DFT results

DFT-LDA gives InGaP2 [P4/mmm, no. 123] (remark: doubtful: it includes the strain energy of another functional's geometry) an energy of mixing from InP and GaP in the Fm-3m structure of 50.69 meV/atom.